{"formula": "MgCuP", "sg": "Pnma", "xc": "PBE", "net moment [μB per atom]": 0.00}
{"formula": "K3H(BH4)2", "sg": "P-3m1", "xc": "r²SCAN+rVV10", "net moment [μB per atom]": 0.00}
{"formula": "CsLaFe2O5", "sg": "P21/c", "xc": "r²SCAN+U", "net moment [μB per atom]": 0.00}
{"formula": "Fe3Ni4Sb4", "sg": "I-42m", "xc": "r2SCAN", "net moment [μB per atom]": 1.09}
{"formula": "Tl(PF6)Ar2", "sg": "P4/mbm", "xc": "r2SCAN", "net moment [μB per atom]": 0.00}
{"formula": "Y3O4Cl", "sg": "Cmcm", "xc": "r2SCAN", "net moment [μB per atom]": 0.00}
{"formula": "Cs3HgCd2P3", "sg": "Pmmn", "xc": "r²SCAN+rVV10", "net moment [μB per atom]": 0.00}
{"formula": "TaNS", "sg": "Pmmn", "xc": "r²SCAN+rVV10", "net moment [μB per atom]": 0.00}
{"formula": "Tl2ZnTe4", "sg": "I-42d", "xc": "r²SCAN+rVV10", "net moment [μB per atom]": 0.00}
{"formula": "Ca2WPN5", "sg": "Ima2", "xc": "r2SCAN", "net moment [μB per atom]": 0.00}
{"formula": "RbBiF6", "sg": "P43", "xc": "r2SCAN", "net moment [μB per atom]": 0.00}
{"formula": "PdXe2F2", "sg": "I4/mmm", "xc": "r2SCAN", "net moment [μB per atom]": 0.02}